Computed values

Li4GeSe4 [Pnma]
functional: r2SCAN+rVV10
crystal density: 3.59 g cm⁻³
decomposition energy ΔE_d (compound minus competing phases): -13 meV atom⁻¹
atomization energy per atom: 3.45 eV per atom

GaZn2CdNaSe4S [P212121]
functional: DFT (r2SCAN)
crystal density: 4.78 g cm⁻³
decomposition energy ΔE_d (compound minus competing phases): 48 meV atom⁻¹
atomization energy per atom: 2.98 eV per atom